Calculated properties

We ran r2SCAN+rVV10 on the reaction N-H* + N-Sn(NMe2)3* → (N)2Sn(NMe2)2* + HNMe2 (later ligand exchange; following N-H* + Sn(NMe2)4 → N-Sn(NMe2)3* + HNMe2; the grafted Sn is bonded to one NH of the surface) on β-Si3N4(0001) with respective NH2 and NH surface densities of 6.0 and 6.0 nm⁻² (periodic cell with a 1.50 nm² cross section) and found that its saddle-point distance R(H···N) of the bond formed in the reaction is 1.37 Å, its saddle-point distance R(Sn···N) of the bond formed in the reaction is 2.37 Å, its TS bond length of the scissile N-H bond is 1.22 Å, its TS bond length of the scissile Sn-N bond is 2.30 Å and its lower bound on the magnitude of the TS imaginary frequency is 910 cm-1.